Calculated properties

Fe6CoNi3 intermetallic in P4mm, substitutional Ag on the Fe site (Ag_Fe) (site 1 of 6), 16.7% Ag; DFT (r2SCAN) (remark: doubtful: the cells may differ in a second way, such as a distortion that only some of them made, so their differences needn't come from the stated change); density of states within about 0.4 eV of the Fermi energy 0.733 states/eV per atom; spin polarisation near the Fermi level -61.74 %
Au5Ag6In3 intermetallic in P3m1, substitutional Sn on the In site (Sn_In) (site 3 of 3), 16.7% Sn; optPBE-vdW; density of states within about 0.4 eV of the Fermi energy 0.299 states/eV per atom
Sr2MnGe2O7 in P-421m, neutral O vacancy (site 3 of 3), 48-atom cell, from the pure elements; DFT (r2SCAN); ΔEf 3.65 eV
Zr2Sn3S5Se5 in P3m1, substitutional Cl on the S site (Cl_S) (site 3 of 5), 1 in 15; DFT (LDA) (remark: doubtful); M_tot per cell 0.000 μ_B; largest local spin magnetic moment μ_spin 0.000 μ_B
CaS2C2O6F6 in R-3, isolated sheet, 2 layers; rVV10; cleaving energy 0.14 J m-2
Y4AsSe3 in I4/mmm, substitutional N on the Se site (N_Se) (site 1 of 2), 1 in 12; DFT (r2SCAN); density of states within about 0.4 eV of the Fermi energy 0.373 states/eV per atom
Mn4Co8Sn3Pb intermetallic in Pm-3m; DFT (PBEsol); mixing energy relative to MnCo2Sn and MnCo2Pb in the Fm-3m structure 0.928 meV per atom
6R-TaSe2, substitutional Ru on the Ta site (Ru_Ta) (site 1 of 2), 1 in 8; MACE-MPA-0 (machine-learned potential) (remark: doubtful: it includes the strain energy of another functional's geometry); ΔE_sub 0.69 eV